{"formula": "Hg2SSe", "sg": "P3m1", "case": "ε_[0001] = +1%, uniaxial", "xc": "Stillinger-Weber (force field)", "strain energy [meV atom⁻¹]": 0.559, "stress along the uniaxial loading direction (positive for tension) [GPa]": 0.675}